DFT results

At the DFT-r2SCAN level, Ba2MnAlN3 (C2/c) shows a formation energy of -0.96 eV per atom.
At the r2SCAN+rVV10 level, the (10-10) surface of Zr2N2Te (P63/mmc) shows a work function of 4.50 eV.
According to r2SCAN+rVV10, SrSn2As2 (R-3m) has a shear modulus of 35 GPa and a Young's modulus of 85 GPa.
According to r2SCAN+rVV10, InBi2Te (P-3m1) has a formation energy of -0.19 eV per atom.
At the DFT-r2SCAN level, Sr3VSb3 (Cmme) shows a volume of 35.0 Å³ per atom.
At the r2SCAN+rVV10 level, GaTiAsO6 (P21/c) shows a calculated band gap of 1.74 eV.
At the DFT-r2SCAN level, K3RuO3 (P42/mnm) shows a shear modulus of 14 GPa and a Young's modulus of 38 GPa.
According to DFT-r2SCAN, CaSO4 (calcium sulphate) (I-4) has a formation energy of -2.22 eV per atom. Experiment gives CaSO4 (anhydrite, Cmcm) a formation enthalpy of -1434.5 kJ/mol (298 K).
At the r2SCAN+DMFT at 600 K, paramagnetic level, V2B2O5 (P-1) (double counting: following, bands: r2scan, kelvin: 600) shows a paramagnet's largest lasting local moment along one axis by DMFT of 2.95 μB.
According to DFT-r2SCAN, Sc2MnNi2Ga (P-3m1) has a volume of 15.0 Å³ per atom.
According to DFT-r2SCAN, a (10-10)-oriented V3CrGa2N2 surface (P3m1) has a surface energy of 1.56 J/m².
At the r2SCAN+rVV10 level, Sb2Se2S (R-3m) shows a density of 5.50 g/cm³, an energy above competing phases of 24 meV/atom and a cohesive energy of 3.09 eV/atom.
According to DFT-r2SCAN, CuGaO3 (R3c) has a formation energy of -1.30 eV per atom.
At the DFT-r2SCAN level, NbMn3Os2 (C2/m) shows a bulk modulus of 183 GPa.
At the DFT-HSE06 level, Li2CoP4O12 (P2/c) shows a calculated least direct gap of 5.05 eV, a density of 2.48 g/cm³ and an energy above competing phases of 34 meV/atom.
According to G0W0@r2SCAN, before the exciton, alpha-tetrafluoromethane (C2/c) has a calculated band gap by G0W0, before the exciton of 15.44 eV.